Simulation summary

crystal; symmetry; system; method; remark; result
wurtzite AlN; P63mc; C on N's site next to C on N's site, charge +4, Cs symmetry, atom: the other of the defect's two C, with 1 C and 3 Al as neighbours; r2SCAN; -; "on-site IFC along the stiffest principal axis (rest of the lattice fixed) 77.0 eV/Å²; middle eigenvalue of the on-site force-constant matrix with all other atoms held fixed 8.62 eV/Å²; self-force constant along the softest principal axis with the rest of the lattice frozen 7.78 eV/Å²"
theta-aluminum oxide; -; complex of substitutional N on the O site and substitutional F on the O site, charge +1, spin 1/2, on the O site with 3 Al at a mean 1.83 Å and the O site with 3 Al at a mean 1.79 Å, about C1 symmetry, nucleus: F with 2 Al at 1.80 to 2.09 Å, part of the defect, 2.79 Å from the atom with the most spin; PBEsol on HSE06 geometries; in a test radical the isotropic part was over 25% off the all-electron value; "¹⁹F isotropic hfc constant 3.73 MHz; anisotropic hf coupling A_aniso of ¹⁹F (A∥ = A_iso + 2A_aniso) 7.84 MHz"
gaseous Y(NH2)(OEt)2⁻; -; doublet, anion of: amidodiethoxoyttrium; ωB97X-D3(BJ); -; ZPE 4.400 eV
low-density SiO2 glass; -; reaction Si-O + NH3 → Si-NH2 + H-O of one molecule with one Si-O bond, at one 1.63 Å bond picked for a low transition state, with the attacked Si bonded to 4 O, and the leaving O to 2 Si at an angle of 125° to the bond; transition-state theory on r2SCAN+rVV10; "not checked against measurements; the glass is a bond-switching model; no tunnelling or back reaction"; "log10 prefactor (s⁻¹, incl. ZPE term, 25 °C) 14.7; intrinsic rate constant at 400 °C with the molecule in place at the bond (log10 of the value in s⁻¹) 2.6; reaction rate per bond at 400 °C in equilibrium with a gas reservoir at 1 bar (log10 of the value in s⁻¹) 0.0; log10 prefactor (s⁻¹, incl. ZPE term, 400 °C) 13.7; intrinsic rate constant at 900 °C with the molecule in place at the bond (log10 of the value in s⁻¹) 7.0; reaction rate per bond at 900 °C in equilibrium with a gas reservoir at 1 bar (log10 of the value in s⁻¹) 2.2"
V_O defect in the vicinity of the interface between HfO2/SiO2 and Si0.75Ge0.25(001) coherently strained to Si; -; 0.7 Å into the amorphous SiO2 from interface 1, the upper (001) face of Si0.75Ge0.25 against SiO2, total charge 0, reaction: Si-Si + HF → Si-F + H-Si; r2SCAN+rVV10 + transition-state theory with a kT/h prefactor; "one path at one site in one model; not checked against measurements"; "log₁₀ of the forward reaction rate (s⁻¹) including zero-point energy at 125 °C 1.3; log₁₀ of the forward reaction rate (s⁻¹) including zero-point energy at 400 °C 6.3"
4H-SiC (P63mc) with Zn on 1.56% of the Si sites (7.6×10²⁰ cm⁻³); -; periodic array of neutral dopants, site beside 4 C (hexagonal), at the undoped r2SCAN lattice, site symmetry 3m, no spin-orbit coupling; r2SCAN; "not checked against measurements; another form is close in energy, and other methods may prefer it; the valence band edge is ill-defined"; "doping-induced shift of the lowest level of the split valence band edge (minority spin) -0.112 eV; lowest Ev sublevel spectral weight (minority spin) 73 %; shift due to doping of the second-lowest minority-spin level arising from the splitting of the valence band maximum (VBM) 0.539 eV; minority-spin spectral weight of the second-lowest level of the split valence band edge 25 %"
IGZO (InGaZnO4); P2/m, monoclinic; complex of Zn on the Ga site and substitutional Sn on the In site, with its cations ordered, on the In site with 6 O neighbours at a mean 2.19 Å, net spin 1 μB at charge +1 and 0 μB at charge 0; HISS + one-dimensional multiphonon theory with HSE06 coupling; "other routes probably dominate; such values missed their lab check badly, and real capture can be far faster"; direct multiphonon-emission cross section for conduction-band electron capture at 300 K, q = +1 7.2e-24 cm²
amorphous GaZnO_x (Ga/Zn = 5/1); -; "Ga atom (bonded to 5 O; 3.13 Å from the defect) at an O vacancy holding one H (charge +1; as H on metal; the missing O was bonded to 3 Ga; nearest metals Ga at 1.9 Å, Ga at 2.0 Å, Ga at 2.3 Å, Ga at 3.4 Å and Ga at 3.4 Å)"; HSE06 on r2SCAN geometries; "such values missed their lab check; a learned potential made the glass; the sign means little, as η is near 1"; NQCC C_Q for Ga-71 6.3 MHz
gaseous AsH(NEt2)2; -; name: bis(diethylamino)arsine; binary-encounter-Bethe (BEB) theory on G0W0 levels//ωB97X-D3(BJ); not checked against measurements; "total ionisation cross section σ_ion for 8 eV electrons 0.0318 Å²; total ionisation cross section σ_ion for 10 eV electrons 0.737 Å²; total ionisation cross section σ_ion for 12 eV electrons 1.84 Å²; total ionisation cross section σ_ion for 15 eV electrons 5.25 Å²; total ionisation cross section σ_ion for 20 eV electrons 12.8 Å²; total ionisation cross section σ_ion for 30 eV electrons 23.6 Å²"
single Ti adatom at a type-A step edge (square microfacet) of Re(0001); -; -; transition-state theory on RPBE with r2SCAN+rVV10's prefactor; "the same calculation in r2SCAN+rVV10 missed its lab check on barriers; only a scale, as the barrier is under 3 kT"; "on-terrace surface-diffusion hopping rate per path at 250 °C 1.5e+11 s⁻¹; on-terrace surface-diffusion hopping rate per path at 400 °C 2.8e+11 s⁻¹"
zinc-blende InP; F-43m; vacancy of In next to interstitial H, charge -1, spin 1/2, about Cs symmetry, nucleus: P with 4 In at 2.56 to 2.57 Å, 4.06 Å from the atom with the most spin, mean of 2 alike; DD-PBE0 on HSE06 geometries; the isotropic part lacks core polarization; "³¹P Fermi contact hyperfine constant 28.1 MHz; axial hyperfine parameter b of phosphorus-31 (with A∥ = a + 2b) 17.2 MHz"
amorphous In-Ga-Zn oxide (In:Ga:Zn = 3:2:1); -; O atom (neighbours Zn at 1.91 Å (which has 4 O), In at 2.16 Å (5 O), In at 2.24 Å (6 O), In at 2.33 Å (6 O)), defect-free, quenched sample 2, 1 eV broadening, energy scale calibrated to ZnO's measured peak; LAK with a full core hole on r2SCAN geometries; "not checked against measurements; a learned potential made the glass"; "O K-edge absorption cross section at the 1st of 2 peaks 1.24 Mb; maximum cross-section σ_max of O K-edge absorption peak 2 of 2 0.82 Mb"
an extra O atom in amorphous Ru70Ta30; -; in one cell, at the highest saddle of the easiest endless path, with nearby atoms Ta 1.96, Ta 1.97, Ru 2.12 Å away, without zero-point energy; r2SCAN; "not checked against measurements; the glass itself settled at a site, which makes this unsure; a most stable site has a host atom moved to another place, and a lower one may have been missed; for H in metallic glasses such barriers are mostly above the measured ones; a learned potential made the glass"; diffusion energy barrier 1.88 eV
B4 zinc(II) oxide; -; substitutional Os on the Zn site, net spin 1 μB at charge +3 and 0 μB at charge +2; HISS; this method missed its lab check; "(2+/3+) CTL above the VBM 1.30 eV; (2+/3+) CTL below the CBM 2.16 eV"
reaction Zr(C2H4)CpCl2* → ZrCpCl2* + C2H4* on Al-terminated D023-ZrAl3(110); -; -; optB88-vdW//rev-vdW-DF2; the same calculation in rev-vdW-DF2 missed its lab check; activation barrier relative to the adsorbed reactant 0.04 eV
amorphous InGaZnO_x (In/Ga/Zn molar ratio 3/1/1); -; "O atom (bonded to 4 In; to 3 In without the defect; 2.96 Å from the defect) at an O vacancy (charge 0; the missing O was bonded to 2 In and 2 Zn; nearest metals In at 1.6 Å, In at 1.8 Å, Zn at 2.3 Å, Zn at 2.5 Å and Zn at 3.2 Å)"; r2SCAN; "not checked against measurements; a learned potential made the glass; includes a lasting rearrangement of the glass; with the core hole its sign may differ"; "initial-state O 1s core-level shift (CLS) from the mean O binding energy in the defect-free film 0.52 eV; initial-state O 1s core-level shift (CLS) from the same atom's binding energy in the pristine structure 0.21 eV"